With r²SCAN, we obtain for orthorhombic W8TiSi in No. 65 a V/N of 15.5 Å^3/atom.
With r²SCAN, we obtain for Cu6AgAu5 in C2/m a shear modulus of 33 GPa and a Young's modulus E of 93 GPa.
With r²SCAN, we obtain for tetragonal NiCu2Si (112) in No. 119 (treated as non-magnetic) a vacuum work function of 4.96 eV.
With r²SCAN, we obtain for cubic Ti4C3N (100) in No. 221 a r²SCAN adsorption energy of CO of -1.00 eV.
With a learned potential, on slabs that it relaxed and DFT didn't, we obtain for cubic RuWV2 in No. 225 (face: (1 0 0)) a ⟨γ⟩_Wulff (MLIP-relaxed slabs, not DFT-relaxed) of 3.68 J/m^2, an area fraction of the dominant facet family in the Wulff shape (MLIP-relaxed slabs, no DFT relaxation) of 48 %, a flatness of the equilibrium crystal shape from slabs relaxed with a machine-learning potential rather than DFT of 1, an equilibrium crystal shape (ECS) elongation from MLFF-relaxed slabs without DFT relaxation of 1, a Wulff particle sphericity Ψ (surface slabs relaxed by a machine-learning force field, not DFT) of 0.98 and an A({100})/A_total in the Wulff construction (slabs relaxed by MLIP only, not DFT) of 1 %.
Calculations on Lu2Te3 in R-3m with r²SCANh yield a net magnetization of 0.00 μB per atom.
Calculations on the (011) surface of NaSr23MnW7N32 in Cm (no spin) with r²SCAN yield a γ_surf of 0.63 J/m^2.
With HSE06, we obtain for monoclinic La5CaSi12ON21 in No. 8 a V/N of 12.4 Å^3/atom.
With RPBE, we obtain for hexagonal GaTc3Y2 (0001) in No. 194 a ΔE_N (RPBE) of -1.04 eV, a ΔE_O (RPBE) of -0.88 eV and a RPBE adsorption energy of N relative to that of O of -0.16 eV.
Calculations on cubic AlNi6Fe in No. 225 with r²SCAN yield a formation energy from the elements of -0.27 eV atom⁻¹.
With HSE06, we obtain for monoclinic BeMgSi2P4 in No. 7 a calculated min. direct gap of 2.40 eV, a ρ of 2.37 g/cm^3 and a decomposition energy ΔEd (compound minus competing phases) of 44 meV/atom.
Calculations on Ti4C3Te in P63/mmc with r²SCAN yield a V/N of 12.5 Å^3/atom.